* the (11-26) twin boundary in WC-type MoP: DFT (PBEsol) (remark: not checked against measurements) separation energy 3.49 J/m^2
* substitutional Al on the Hf site with a paired O vacancy at the 180° domain boundary on the (100) plane in polar Pca2₁ HfO2, with the tetragonal pattern kept and the polar layers in register, charge +1, defect at (0, 0, 0) and (0.25, -0.25, -0.25) of the non-polar parent's cell, 3-fold O site, one defect per 51 Å² of wall, wall moving with oxygen staying in its cation tetrahedron: r²SCAN on r²SCAN+rVV10 geometries (remark: not checked against measurements; the wall slides freely from some places; the fixed cell favours places midway through a step; depends on the cell's width; uncorrected for its images' field, which can attract the wall) ΔE_barrier for the DW to pass the defect, overall, easier direction 0.594 eV, largest overall uphill energy for the domain wall to get past the defect, harder of the two directions 1.101 eV
* 4H-SiC (P63mc), Ag on Si's site, on the hexagonal site of Si, net spin 3 μB at charge 0 and 2 μB at charge -1: HISS (remark: the spin is unsure; from an extrapolated curve; such barriers missed their lab check, and real ones can be far lower) E_b,n (classical, CC diagram, q = 0 before capture) 2.03 eV
* amorphous InGaZnO4, O atom (bonded to 3 In and 1 Ga; 3.80 Å from the defect) at an O vacancy (charge 0; the missing O was bonded to 1 In, 1 Ga and 1 Zn; nearest metals Ga at 1.8 Å, In at 2.1 Å, Zn at 2.4 Å, Ga at 2.8 Å and Ga at 3.2 Å): LAK on r²SCAN geometries (remark: such values missed their lab check; a learned potential made the glass; it may ionize in a larger cell) NQCC C_Q for ¹⁷O 1.88 MHz
* a free-standing (101) film of 8 cation layers cut from polar orthorhombic (Pca21) HfO2, polar axis c, with 1 × (F⁻ added on the positive face and O replaced by F on the negative face) per 36 Å² cell: r²SCAN+rVV10 (remark: not checked against measurements) interlayer spacing between cation layers 1 and 2 (numbered from the positively polarized surface) 1.654 Å, interlayer spacing between cation layers 2 and 3 (numbered from the positively polarized surface) 1.828 Å, interlayer spacing between cation layers 3 and 4 (numbered from the positively polarized surface) 1.817 Å, interlayer spacing between cation layers 4 and 5 (numbered from the positively polarized surface) 1.821 Å, interlayer spacing between cation layers 5 and 6 (numbered from the positively polarized surface) 1.778 Å, interlayer spacing between cation layers 6 and 7 (numbered from the positively polarized surface) 1.916 Å
* amorphous In-Ga-Zn oxide (In:Ga:Zn = 2:1:2), O atom (bonded to 3 In; 3.69 Å from the defect) at interstitial H (charge -1; as a hydroxyl; nearest metals Zn at 2.5 Å, In at 2.6 Å, Ga at 2.6 Å, Zn at 2.6 Å and Zn at 2.7 Å): DFT (r2SCAN) (remark: not checked against measurements; a learned potential made the glass; it may ionize in a larger cell; metals trap two of the electrons, and in HSE06 such forms are almost never as stable as charge +1; without the cell's charged background, about 0.2 eV higher per unit of positive charge; with the core hole its sign may differ) O 1s binding energy shift without final-state effects, relative to the O average in the defect-free film -0.25 eV, O 1s BE shift (initial state only, same atom, defective minus pristine) -0.18 eV
* methylated a-SiO2 slab modeling SiOCH, bearing 2.8 Si-CH3 groups and 1.4 OH groups per nm², reaction [C2H3O2]* + Ru(EtCp)(NC4H4) → EtCp* + [C2H3O2]Ru(NC4H4) (Ru(EtCp)(NC4H4) = (ethylcyclopentadienyl)(pyrrolyl)ruthenium) at a full inhibitor layer of acetic acid (bound by AcOH + OH* → C2H3O2* + H2O; 0.7 per nm²), 1.45 nm² cell: rev-vdW-DF2//r²SCAN+rVV10 (remark: not checked against measurements; one patch of a glass that a learned potential made; the slab may have a lower form) reaction energy from the separated reactants to the separated products 2.73 eV
* the gas-phase reaction Nb(CH3O)5 → Nb(CH3O)3(HCHO) + CH3OH: RPBE//PBE0-D3(BJ) (remark: not checked against measurements) ΔH_r(T = 298 K) 111.7 kJ mol⁻¹
* H2O* + Cl* -> HCl* + OH* on W (110): optB88-vdW//rev-vdW-DF2 (remark: the same calculation in rev-vdW-DF2 missed its lab check) E_TS − E_IS, with the reactants adsorbed separately as the initial state 1.40 eV
* gaseous CHF2I, name: difluoroiodomethane: binary-encounter-Bethe (BEB) theory on Hartree-Fock orbitals with an ωB97M-V threshold (remark: not checked against measurements) peak total electron-impact ionisation cross-section 8.55 Å², electron energy at which the ionization cross section peaks 76 eV
* TaSi2 (P6222), Ru on Ta's site: optB86b-vdW on r²SCAN geometries (remark: not checked against measurements) dissolution energy of Ru with elemental bulk Ru and Ta as reference states 0.74 eV
* gaseous BCl3(thf), name: trichloro(tetrahydrofuran)boron: binary-encounter-Bethe (BEB) theory on Hartree-Fock orbitals with an ωB97M-V threshold (remark: not checked against measurements) total electron-impact ionization cross section Q_ion(100 eV) 21.0 Å², total electron-impact ionization cross section Q_ion(200 eV) 16.7 Å², total electron-impact ionization cross section Q_ion(500 eV) 9.80 Å², total electron-impact ionization cross section Q_ion(1000 eV) 5.94 Å²
* bare Ru(0001), bis(cyclopentadienyl)ruthenium adsorbed on a full inhibitor layer of aniline (bound by aniline → C6H6N* + ½ H2; 1.9 per nm²), less one molecule per cell,, 1.57 nm² cell: transition-state theory on optB88-vdW//r²SCAN+rVV10 (remark: not checked against measurements; with estimated vibrations) Arrhenius activation energy for molecular desorption (250 °C) 2.08 eV, log10 of the rate coefficient for molecular desorption in s⁻¹ at 150 °C -7.5, log10 of the rate coefficient for molecular desorption in s⁻¹ at 250 °C -2.7, log10 of the rate coefficient for molecular desorption in s⁻¹ at 350 °C 0.5
* alpha-aluminium oxide, C_O–H_i center, in its lowest form at each charge: DFT (r2SCAN) (remark: not checked against measurements) (+/0) thermodynamic transition level above the valence band edge 1.58 eV, ∂(ε(+1/0) − E_VBM)/∂P -6 meV/GPa, pressure coefficient of the energy separation from the (+1/0) level up to the CBM 55 meV/GPa
* [In(H2O)6]3+ + C3H5O3- = [In(C3H5O3)(H2O)4]2+ + 2 H2O (aqueous), ligand, in any protonation state: L-lactate: DLPNO-CCSD(T)/CBS//B3LYP-D4 plus ωB97M-V/SMD solvation with no outer waters (remark: the same calculation in ωB97M-V/SMD missed its lab check; the method's mean absolute error on like measurements is 9.5 log units) log10 of the stability constant at 25 °C 11.5
* SiH2F2(ads) → SiHF2(ads) + H(ads) on the Ir(211) surface: rev-vdW-DF2 (remark: this method missed its lab check; it probably has a faster way to split; the saddle is mainly another motion than the bond's breaking) activation energy (E_a) relative to the adsorbed reactant state 0.07 eV, E_a,app (from the gas-phase reactant) -0.25 eV
* bare Mo(110), surface Mo atom (bonded to 10 Mo, and to C and O of the adsorbate; 0.1 Å above the adsorbate-free surface's top heavy atom) beside intact adsorbed EtCOOH, coverage 0.89 per nm²: r²SCAN ΔSCF on r²SCAN+rVV10 geometries (remark: its lab check passed, but had no case like this) Mo 3d5/2 core-level binding energy relative to E_F (calibrated against one experimental peak) 227.79 eV, Mo 3d5/2 core-level shift with respect to the substrate line -0.11 eV, initial-state part of BE(Mo 3d5/2) − BE(substrate Mo 3d5/2) 0.02 eV, Mo 3d5/2 core-level shift from the substrate line (final-state part only) -0.13 eV
* fluorine-terminated rutile SnO2(110) at 9.3 F nm⁻², reaction Sn* + F* + SiCl4(g) → SnCl* + SiFCl3(g) at a top Sn atom (originally bonded to 5 O and 1 F), 1.29 nm² cell: RPBE//r²SCAN+rVV10 (remark: not checked against measurements; sensitive to the slab's thickness) reaction energy of the ligand uptake step -0.54 eV
* the aqueous equilibrium [Au(NH3)(H2O)]⁺ ⇌ [Au(NH3)(OH)] + H⁺: PBE0-D3(BJ)/SMD//B3LYP-D4 with no outer waters and a literature proton hydration energy (remark: the same calculation in ωB97M-V/SMD missed its lab check; the method's mean absolute error on like measurements is 4.1 log units) negative base-10 logarithm of the acid dissociation constant at 25 °C 5.0
* cubic gallium monophosphide, Cr_i: hybrid DFT (HSE06) (remark: a lower state may be missing; less sure for a partly filled d or f shell; a charge may not be stable; this method missed its lab check) (2+/+) thermodynamic transition level above the valence band edge 0.01 eV, (2+/+) thermodynamic transition level below the conduction band edge 2.25 eV
* Cu (copper) (Fm-3m, #225), substitutional Ag-F pair (both on Cu sites), 108-site supercell, 2.82 Å apart, on lattice sites 2.53 Å apart, sharing no host neighbours: DFT (r2SCAN) (remark: this method missed its lab check on indium's pairs in Cu and Ag) pair binding energy (positive when binding is favorable) 0.191 eV
* pristine (-111) facet of m-ZrO2, F atom (bonded to Zr of the surface) of reacted WF6 (split into F5W (on O and Zr) and F (on Zr)), coverage 0.75 per nm²: HSE06 ΔSCF on r²SCAN+rVV10 geometries (remark: not checked against measurements; other products may be lower) F 1s core-level shift (CLS) from the line of F bound to W in gas-phase WF6 -5.03 eV
* wurtzite GaN with compensating vacancies on 4.17% of the cation sites and compensating vacancies on 4.17% of the N sites, stress-free, Ga46N46 cell, uniform polarization reversal through the layered hexagonal structure: r²SCAN+rVV10 (remark: not checked against measurements) barrier height for polarization switching 369.4 meV per formula unit, total energy change on polarization reversal with the dopant configuration frozen 0.1 meV per formula unit
* F occupying the oxygen site in a-Ga2O3, at an O site originally bonded to Ga at 1.79 Å, Ga at 1.86 Å, Ga at 1.98 Å: HISS (remark: a learned potential made the glass; not checked against measurements; one site in one model; the ion has left its site, so it's more like an interstitial near a neutral vacancy) (+/-) thermodynamic transition level below the conduction band edge 0.24 eV